OH-terminated amorphous SiO$_{2}$ (4.1 OH nm⁻²), reaction O-H* + SiMe3(NMe2) → O-SiMe3* + HNMe2 (SiMe3(NMe2) = (dimethylamino)trimethylsilane), 1.45 nm² cell, gas at 10 Pa by transition-state theory on optB88-vdW//r2SCAN+rVV10 (remark: r2SCAN+rVV10 missed its lab check on sticking probabilities; one patch of a glass that a learned potential made; the saddle may be that of another motion; the slab has a lower form) -> log10 of the site-normalised net rate (s⁻¹) at 150 °C, parallel reactions not considered 2.6, log10 of the site-normalised net rate (s⁻¹) at 250 °C, parallel reactions not considered 2.0, log10 of the site-normalised net rate (s⁻¹) at 350 °C, parallel reactions not considered 1.2, log10 of the site-normalised net rate (s⁻¹) at 450 °C, parallel reactions not considered 0.7